DFT results

Crystal  Case  Theory  Remark  E_seg,min (from a substitutional site in bulk CuAl₂, negative if bound) [eV]
Mn-for-Al substitution at the Σ5 (310)[001] STGB of θ-CuAl₂  one solute atom per 0.91 nm²  r²SCAN  not checked against measurements  -0.40